First-principles data

## the transition state of the gas-phase oxygen transfer Rh(MeCp) + N2O → RhO(MeCp) + N2, singlet path
ωB97X-D3(BJ) results
remark: spin-contaminated
N-O distance (breaking bond): 1.23 Å
Mayer bond index of the breaking N···O bond: 1.54
Rh-O distance (forming bond): 3.21 Å
Mayer bond order of the forming Rh-O bond: 0.09

## transition state of the gas-phase oxygen transfer Ir(acac)(cod) + N2O → IrO(acac)(cod) + N2, singlet path; acac: acetylacetonate, cod: 1,5-cyclooctadiene
ωB97X-D3(BJ) results
remark: spin-contaminated
N-O distance (breaking bond): 1.56 Å
Mayer bond index of the breaking N···O bond: 0.67
Ir-O distance (forming bond): 2.11 Å
Mayer bond order of the forming Ir-O bond: 0.62